DFT results

compound & space group & system & method & remark & surface energy [J/m²] \\
\hline
PtNi$_{2}$ (010) surface & Cmcm & 11.0-Å-thick slab & DFT (PBEsol) & - & 2.31 \\
TaNi$_{3}$ (0001) surface & R$\bar{3}$m & 6.4-Å-thick slab & DFT (PBEsol) & - & 2.50 \\
Ti$_{6}$MoCu (100) surface & I4/mmm & 10.7-Å-thick slab & MACE-MPA-0 (machine-learned potential) & - & 1.78 \\
Fe$_{4}$Co (010) surface & Fmmm & 7.9-Å-thick slab & hybrid DFT (HSE06) & doubtful: it includes the strain energy of another functional's geometry & 2.30 \\
potassium tetrahydroborate (001) surface & P4$_{2}$/nmc & 16.3-Å-thick slab & MS2 & doubtful: it includes the strain energy of another functional's geometry & 0.13 \\
Sc$_{2}$Al$_{3}$Ge$_{2}$ (100) surface & C2/m & 4.8-Å-thick slab & r2SCAN+SOC & doubtful: it includes the strain energy of another functional's geometry & 1.25 \\
rhombohedral BaBiO3 & R-3 & (11-20) surface, 12.4 Å film & r2SCAN+rVV10 & - & 0.81 \\
BaIrIn$_{2}$ (110) surface & Cmcm & 12.3-Å-thick slab & DFT (PBEsol) & - & 1.00 \\